Computed values

Cs3HTe2 [P21/c, monoclinic], (101) surface by r2SCAN+rVV10 → surface formation energy 0.24 J/m2
HfZn [Pm-3m, cubic], (110) surface by DFT-r2SCAN → surface formation energy 1.97 J/m2
AuGe32Si31 [P-43m], (111) surface by DFT-r2SCAN → surface formation energy 1.36 J/m2
MgPt3 [Pm-3m], (110) surface by DFT-r2SCAN → surface formation energy 1.81 J/m2
TlBi2O6 [P42/mnm, tetragonal], (110) surface by DFT-r2SCAN → surface formation energy 0.66 J/m2
Cu2AlSe3 [Cc], (13-3) surface by DFT-r2SCAN → surface formation energy 0.50 J/m2
Ba5SrO6 [C2/m, monoclinic], (131) surface by DFT-PBEsol → surface formation energy 0.36 J/m2
Cs8Hg7NiH8F48 [Cm, monoclinic], (010) surface, without spin polarization by DFT-r2SCAN (remark: may be polar) → surface formation energy 0.20 J/m2
AuSbTe [C2/c, monoclinic], (111) surface by r2SCAN+rVV10 → surface formation energy 0.50 J/m2
PbB2Se4 [P21/c, monoclinic], (110) surface by DFT-r2SCAN → surface formation energy 0.17 J/m2
BaCaTi2O6 [Amm2, orthorhombic], (100) surface by r2SCAN+rVV10 → surface formation energy 1.31 J/m2
Hf2GaC [P63/mmc, hexagonal], (20-21) surface by DFT-r2SCAN → surface formation energy 2.09 J/m2
CaF2 [Fm-3m], (111) surface by DFT-r2SCAN → surface formation energy 0.49 J/m2 [experiment: surface energy = 0.45 J/m² (single crystal, (111) face, low temperature, cleavage)]
Hf3IrCu2 [P-3m1, trigonal], (10-13) surface by DFT-r2SCAN → surface formation energy 1.92 J/m2
Y3ZnN [Pnma, orthorhombic], (100) surface by DFT-r2SCAN → surface formation energy 1.36 J/m2
Hf3CSb [Cmcm, orthorhombic], (010) surface by DFT-r2SCAN → surface formation energy 1.40 J/m2